We ran LDA on Heusler Co2MnSn (remark: doubtful: the average over energy may be far from the value at the Fermi level itself, and can even change the other way) and found that its spin polarization near E_F is 27.91 %.
We ran r2SCAN on CoCu2(001) surface in No. 10 (12.3-Å-thick slab) and found that its magnetic moment per atom is 0.6 μB per atom.
We ran r2SCAN+D3(BJ) on neutral Se_{Sn} in Hf2Se10Sn2Zr in No. 164 (relative to the pure elements, supercell of 45 atoms) and found that its energy of formation is 2.0 eV.
We ran HSE06 on ordered HgSn0.5Si0.5As2(100) surface in No. 82 (9.0-Å-thick slab) and found that its ionisation energy is 5.2 eV.